VPtSe4 (P2/m) by LDA -> electronic density of states near the Fermi level (within about 0.2 eV) 0.516 states/eV per atom, spin polarisation near the Fermi level 62.18 %, largest on-site spin moment 1.167 Bohr magnetons